Simulation summary

crystal & case & theory & remark & ground-state QTAIM charge of N [e] & Bader charge of N with the core hole (hole charge included) [e] & Bader electrons gained by the adsorbate upon core-hole creation (overestimates the charge transfer) & spread of the N 1s initial-state shifts across like atoms (highest minus lowest) [eV] \\
\hline
NH$_2$/NH-terminated β-Si$_3$N$_4$(0001) with 6.0 NH$_2$ nm⁻² and 6.0 NH nm⁻² & N atom (in C9H17N2Zr; bonded to 2 C and Zr; accepting an H bond from N; one of 2 alike) of the adsorbed product of the step N-H* + ZrCp(NMe2)3 → N-Zr(C5H5)(NMe2)2* + HNMe2, adsorbate coverage of 0.67 per nm² & r2SCAN on r2SCAN+rVV10 geometries & the product may have lower forms & -1.29 & -1.21 & 0.14 & 0.19 \\